transition-state theory on HSE06-D3(BJ)//r2SCAN+rVV10 predicts that the reaction SbH3(g) → SbH2* + H* (dissociative adsorption; SbH2 goes to the Ge atom and H to the Sn atom) at the two atoms of one dimer (bare Ge and bare Sn) on clean Ge(001)-2×1 (2.56 nm² cell) (remark: r2SCAN+rVV10 missed its lab check on barriers; a barrierless path may exist; a lower path may exist) has a log10 of the rate of crossing the barrier in s⁻¹ (from the gas at 1 Torr, per free site, 300 °C) of 3.3, a log10 of the rate of crossing the barrier in s⁻¹ (from the gas at 1 Torr, per free site, 400 °C) of 3.2, a log10 of the rate of crossing the barrier in s⁻¹ (from the gas at 1 Torr, per free site, 500 °C) of 3.1, a log10 of the rate constant of crossing the barrier in s⁻¹ (from the adsorbed state, 300 °C) of 5.1, a log10 of the rate constant of crossing the barrier in s⁻¹ (from the adsorbed state, 400 °C) of 6.2 and a log10 of the rate constant of crossing the barrier in s⁻¹ (from the adsorbed state, 500 °C) of 7.0. harmonic transition-state theory on rev-vdW-DF2 gives the reaction Zn(C2H5)2* → Zn(C2H5)* + C2H5* on Mo(110) precovered with 2.3 (Cp) per nm² (1.75 nm² cell) (remark: this method missed its lab check on clean surfaces' barriers; no saddle was found on the path; may be too fast, as any rise to the separated fragments isn't counted) a log10 of the forward rate constant in s⁻¹ (200 °C) of 12.7, a log10 of the forward rate constant in s⁻¹ (300 °C) of 12.9, a log10 of the forward rate constant in s⁻¹ (400 °C) of 13.1 and a log10 of the reaction probability per collision from the gas (300 °C, if the layer doesn't block it) of 0.0.